[ωB97M-V/C-PCM//B3LYP-D4] Ti–O bond cleavage in Ti(OH)3-OTi(OH)3 (a cluster model of TiO2) by H2PO4⁻ in aqueous solution, alternative path (not the lowest found) with the incoming ligand adding to the metal first, 3 extra explicit waters, 1 M etchant (remark: this method missed its lab check; the metal has fewer neighbors than in many solids, so may react far more easily than its film; the metal may hold too few waters; ωB97M-V's barriers on metals are below measured ones; forms with a further bridge, which can be much lower, were left out): Gibbs energy barrier at 25 °C (largest rise from the reactants or any minimum reached first) = 70.2 kJ/mol
[B3LYP-D4/C-PCM with no outer waters] aqueous [Ce(SO4)2(H2O)6]⁻, tricapped trigonal prismatic, doublet, ligand bound by 3 sulfuryl O; ligand, in any protonation state: sulfate: O-H bond length of the most positive H = 0.970 Å, zero-point energy = 467.5 kJ/mol, coordination number of Ce = 9